Simulation summary

1. C interstitial near the Al2O3/4H-SiC(0001) interface, 3.6 Å into the 4H-SiC from interface 2, the C face, (000-1), of 4H-SiC against Al2O3, bonded to 1 C + 3 Si at charge +2, bonded to 1 C + 3 Si at charge -2: hybrid DFT (HSE06) (remark: one site in one model; a metastable level; includes a wider rearrangement of the stack; not converged with the cell's size; this method missed its lab check; includes rebonding) vertical (+2 → +1) level relative to the valence band maximum of 4H-SiC 1.93 eV, relaxation energy after the vertical transition from charge +2 to +1 0.66 eV, vertical (+1 → +2) level relative to the valence band maximum of 4H-SiC -0.11 eV, relaxation energy after the vertical transition from charge +1 to +2 1.38 eV, configuration-coordinate difference ΔQ between the +2 and +1 charge states 5.6 amu^½ Å